First-principles data

r2SCAN molecular dynamics gives the recoil ejection of HfF4 from the surface of fluorinated m-HfO$_2$(001) with 7.6 bridging F nm⁻², plus 0.9 nm⁻² O → 2 F replacements (HfF$_4$ incl. shared ligands, outward surface-normal kick, 3 Hf-O, 3 F-Hf surface bonds, Hf 1.70 Å below the top atom, 1.06 nm² cell, 0 K) (remark: not checked against measurements) a residual outward E$_{trans}$ of escaped HfF$_4$ (est., E$_{recoil}$ = 13.39 eV) of 2.80 eV and a residual outward E$_{trans}$ of escaped HfF$_4$ (est., E$_{recoil}$ = 16.32 eV) of 5.76 eV.